Q: What does optB88-vdW give for Cu3Au-type MnNi3 (+0.8% biaxial strain in the (001) plane)?
A: The magnetic moment is 1.2 μB per atom.
Measurements on unstrained MnNi3 (Cu3Au(L1_2) type, ordered, Pm-3m) find a saturation moment per atom of 1.1 μB (extrapolated to 0 K, highest reported value).

Q: What does AM05+U give for tetragonal LiGdPtGe2 [I-4m2]?
A: The magnetic moment is 1.4 μB per atom.

Q: What does r2SCAN give for VFeF6 [R-3] (+2% biaxial strain in the (0001) plane, other dimensions held)?
A: The magnetic moment is 0.4 μB per atom.

Q: What does rVV10 give for orthorhombic Sc3VO4Br4 [Fmm2] (at 1.5 GPa)?
A: The magnetic moment is 0.2 μB per atom.

Q: What does r2SCAN give for tetragonal CaCoMnGe2 [I-4m2] (+1% biaxial strain in the (001) plane)?
A: The magnetic moment is 1.0 μB per atom.

Task: estimate the PBEsol result for tetragonal rutile vanadium(IV) oxide (at 2.5 GPa).
Answer: magnetic moment 0.3 μB per atom

Task: estimate the PBEsol+SOC result for tetragonal Sr4CoAu [P4/mmm].
Answer: magnetic moment 0.1 μB per atom

Task: estimate the r²SCAN+rVV10 result for tetragonal YCuMnGe2 [I-4m2] (+1.5% uniaxial strain along [110]).
Answer: magnetic moment 0.7 μB per atom

Q: What does r2SCAN give for trigonal RbNiAsF6 [P3]?
A: The magnetic moment is 0.2 μB per atom.

Q: What does PBEsol give for cubic TiCo4Ga [F-43m]?
A: The magnetic moment is 0.3 μB per atom.

Task: estimate the PBEsol result for tetragonal FeGa2Te4 [P-42m] (-3.6% uniaxial strain along [001]) (remark: not the ground state).
Answer: magnetic moment 0.6 μB per atom

Task: estimate the PBEsol result for tetragonal Mn2GaGe [I4mm].
Answer: magnetic moment 0.1 μB per atom